Computed values

Crystal & Space group & Case & Functional & Remark & Result \\
\hline
aqueous Si–N bond cleavage by F⁻ at a SiF-NH corner site of the Si$_4$(NH)$_6$ cage model of silicon nitride (other corners H-terminated) & - & explicit solvation by 3 further H2O, 1 mol dm⁻³ etchant, by an associative mechanism & LC-ωPBE-D3(BJ)/SMD//B3LYP-D4 & this method missed its lab check & free energy of the pre-reaction complex with respect to the isolated reactants at 25 °C 29.2 kJ mol⁻¹; ΔG‡(TS1) vs. separated reactants (Si–F formation, 25 °C) 61.1 kJ mol⁻¹; ΔG of the first intermediate (adduct) vs. separated reactants at 25 °C 28.4 kJ mol⁻¹; ΔG‡(TS2, H transfer) measured from the separated reactants at 25 °C 43.5 kJ mol⁻¹; ΔG(separated reactants → adduct Int2) at 25 °C 42.1 kJ mol⁻¹; Gibbs free energy of the product complex relative to the separated reactants at 25 °C -56.7 kJ mol⁻¹ \\
phosphosilicate glass with one P to eight Si (modelled as Si32P4O74) & - & one NO molecule, at one cell's lowest site, centred 2.77 Å from the nearest atom of the undisturbed glass, closest contact N to O 2.64 Å & rev-vdW-DF2 on r2SCAN+rVV10 geometries & not checked against measurements; the glass is a bond-switching model; the search can miss sites where the gas takes an electron or reacts & ΔE$_{sol}$ (free gas → dissolved state, negative if exothermic) -0.26 eV \\
gallium nitride & - & Au in an interstitial position, most favourable atomic arrangement for each defect charge & HSE & not checked against measurements & lowest principal value of the defect elastic dipole, q = +2, Fermi energy at the valence-band maximum (expansion positive) 27.6 eV; intermediate principal value of the elastic dipole tensor (positive = expansive) for charge state +2, Fermi level at the VBM 28.5 eV; maximum principal elastic dipole, charge +2, E$_F$ − E$_{VBM}$ = 0 (positive for expansion) 37.0 eV \\
ZrO$_2$:La,Ga (P21/c monoclinic), La on 3.12% and Ga on 3.12% of cation sites, compensating vacancies on 1.56% of O sites & - & fully relaxed, single Zr$_{30}$LaGaO$_{63}$ SQS & r2SCAN+rVV10 & not checked against measurements & ⟨ε$_∞$⟩ 4.85 \\
c-boron nitride & - & Zn replacing B, charge state +1, 2 unpaired electrons, free-carrier scattering neglected & r2SCAN + T-matrix and Boltzmann transport & this method missed its lab check on dopants that give free carriers; the defect's scattering is probably a little low; leaves out scattering by the defect's spin or reorientation; rough, as its spin state depends on the k-points; sensitive to a small gap between the defect's levels & κ$_L$ at 300 K with 1 × 10¹⁷ defects/cm³ 809 W/m-K; κ$_{ph}$ (T = 300 K, n$_{def}$ = 1 × 10¹⁸ cm⁻³) 774 W/m-K; κ$_L$ at 300 K with 1 × 10¹⁹ defects/cm³ 619 W/m-K; lattice thermal conductivity at 300 K for a defect concentration of 1 × 10²⁰ cm⁻³ 305 W/m-K; phonon heat conductivity for 1 × 10²¹ defects per cubic centimeter at 300 K 91.6 W/m-K \\
CH$_3$CH$_2$CH$_2$CH$_2$(a) → CH$_3$CH$_2$CHCH$_2$(a) + H(a) on the Ir(211) facet & - & - & harmonic transition-state theory on RPBE//rev-vdW-DF2 & - & log10 of the forward rate constant in s⁻¹ at 200 °C 10.7; log10 of the forward rate constant in s⁻¹ at 300 °C 11.0; log10 of the forward rate constant in s⁻¹ at 400 °C 11.3; log₁₀(k_−1/s⁻¹), reverse step, per site with θ = 1 for each reacting adsorbate, T = 300 °C 5.1 \\
am-HfO$_2$ with a surface F concentration of 6.7 at./nm² & - & C atom (bonded to H and 2 C; one of 3 alike) of intact adsorbed pyridine, adsorbed at an areal density of 0.84/nm² & r2SCAN ΔSCF on r2SCAN+rVV10 geometries & not checked against measurements; one small patch, and a learned potential made the glass; the surface is metastable, as it has a lower form & core-level C 1s binding-energy shift (relative to C bonded to H and 2 C in gaseous pyridine, 1.39 and 1.39 Å from its heavy neighbours) 0.20 eV; initial-state part of the C 1s shift (relative to C bonded to H and 2 C in gaseous pyridine, 1.39 and 1.39 Å from its heavy neighbours) 1.35 eV; final-state (screening) part of the C 1s shift (relative to C bonded to H and 2 C in gaseous pyridine, 1.39 and 1.39 Å from its heavy neighbours) -1.15 eV \\
bare CoSi2(111), ending in a Si-Co-Si trilayer versus amorphous HfO2 with 6.7 OH per nm² & - & initial uptake of MoO2Cl2 with no inhibitor, 10 Pa precursor partial pressure & transition-state theory on r2SCAN+rVV10 (no better than guessing on published processes) & this method missed its lab check on sticking probabilities; first steps on ideal surfaces, not a film's selectivity; one patch of a glass that a learned potential made; this approach missed its lab check on selectivity; uptake on CoSi2(111) may be too high & log₁₀ of the uptake-rate ratio of CoSi$_2$(111) to HfO$_2$ at 250 °C 0.0; log₁₀ of the uptake-rate ratio of CoSi$_2$(111) to HfO$_2$ at 400 °C 0.0; log₁₀ of the uptake-rate ratio of CoSi$_2$(111) to HfO$_2$ at 550 °C 0.0 \\
clean (0001) surface of cobalt & - & reaction Mo(MeCp)(CO)2(NO) → Mo(MeCp)(CO)2* + NO* (Mo(MeCp)(CO)2(NO) = dicarbonyl(methylcyclopentadienyl)(nitrosyl)molybdenum), 0.84 nm² slab cell, gas phase at 10 Pa & transition-state theory on r2SCAN+rVV10 & this method missed its lab check on sticking probabilities; a higher saddle may lie on the way; other bonds change too; the product can fall back, so it assumes a further step that takes 1 s; with estimated vibrations & log10 of the net turnover frequency in s⁻¹ at 150 °C, neglecting competing reactions 0.5; log10 of the net turnover frequency in s⁻¹ at 250 °C, neglecting competing reactions 0.6; log10 of the net turnover frequency in s⁻¹ at 350 °C, neglecting competing reactions 0.6; log10 of the net turnover frequency in s⁻¹ at 450 °C, neglecting competing reactions 0.6 \\
gaseous AuCl & - & name: gold monochloride & B2GP-PLYP-D3(BJ)//ωB97X-D3(BJ) & not checked against measurements & electron affinity (vertical) 2.02 eV; adiabatic electron affinity (AEA) 2.13 eV; anion VDE 2.37 eV \\
low-density amorphous InGaZnO$_4$ (5.53 g/cm³) & - & O atom (neighbours Ga at 1.82 Å (which has 4 O), In at 2.13 Å (3 O), In at 2.20 Å (6 O); 2.95 Å from the defect) at an O vacancy holding one H (charge -1; as H on metal; the missing O was bonded to 2 In and 1 Zn; nearest metals Zn at 1.7 Å, In at 1.7 Å, In at 2.3 Å, Zn at 3.2 Å and In at 3.3 Å) & HSE06 on r2SCAN geometries & such values missed their lab check; a learned potential made the glass; metals trap two of the electrons, and in HSE06 such forms are almost never as stable as charge +1 & NQCC C_Q for ¹⁷O 5.83 MHz; η (EFG) 0.32 \\
nickel disilicide & - & open [11$\bar{2}$] step on the (111) surface, fluorite structure, unreconstructed, full Si-Ni-Si trilayer termination, single-layer step on vicinal (132), terrace width 7.6 Å, second most stable edge in PBEsol at midpoint chemical potentials, lowest-coordinated edge atom 5-fold Si, 1 excess Si per period relative to bulk and terraces & RPBE on rescaled PBEsol geometries & the same calculation in r2SCAN+rVV10 missed its lab check & step formation energy per period at chemical potentials midway between the elemental limits 1095 meV; step energy per unit length at chemical potentials midway between the pure-element limits 163.2 meV/Å; step formation energy per period in the Ni-rich limit (μ_Ni of pure Ni) 1329 meV; step formation energy per period in the Si-rich limit (μ_Si of pure Si) 861 meV \\
monoclinic zirconium dioxide & - & Si replacing Zr, net spin moment: 1 μB for charge -1, 0 μB for charge -2 & HSE & such values missed their lab check & relaxation energy in charge state -1, from the equilibrium geometry of charge state -2 1.19 eV; Huang–Rhys S of the final charge state -1 after a vertical transition at the geometry of charge state -2 21; effective phonon energy ħΩ in charge state -1, along the -1/-2 configuration coordinate 52 meV; relaxation energy in charge state -2, from the equilibrium geometry of charge state -1 0.91 eV; Huang–Rhys S of the final charge state -2 after a vertical transition at the geometry of charge state -1 17; effective phonon energy ħΩ in charge state -2, along the -1/-2 configuration coordinate 46 meV \\
Cu native-oxide surrogate, Cu$_2$O(100) with 5.6 bridging OH per square nanometer & - & reaction O-H* + Ru(PhEt)(Et-chd) → O-Ru(PhEt)(Et-chd·H)* (Ru(PhEt)(Et-chd) = (1-ethyl-1,4-cyclohexadiene)(ethylbenzene)ruthenium), 1.43 nm² slab cell, gas phase at 10 Pa & transition-state theory on optB88-vdW//r2SCAN+rVV10 & r2SCAN+rVV10 missed its lab check on sticking probabilities; a lower path may exist; crowded by its periodic images & Arrhenius activation energy of the reaction from the adsorbed state at 250 °C 1.55 eV; log10 of the surface reaction rate constant relative to the adsorbed state, k in s⁻¹, T = 250 °C -2.3; log10(r$_{fwd}$ / s⁻¹) per site at 250 °C, reverse reaction neglected -6.0 \\
Cl substituting for Ru at the coincidence interface of RuAl(110) with Ti-terminated TiN(111) & - & one solute atom per 1.64 nm², matched at 13:21 surface cells, rotated by 11.3°, TiN strained by 1.7% and -1.2% & r²SCAN & not checked against measurements; an idealized interface, with no sites tried inside the TiN; the conductor would break within itself first & E$_{seg}$^surf for solute left on TiN after separation (reference: substitutional site in bulk RuAl, negative if bound) -5.98 eV \\
diamond cubic Si & Fd-3m & Cu on Si's site, in its lowest form at each charge & DD-r2SCAN & - & lowest principal value of the defect elastic dipole, q = -2, Fermi energy at the valence-band maximum (expansion positive) -6.8 eV; intermediate principal value of the elastic dipole tensor (positive = expansive) for charge state -2, Fermi level at the VBM -0.2 eV; maximum principal elastic dipole, charge -2, E$_F$ − E$_{VBM}$ = 0 (positive for expansion) -0.2 eV \\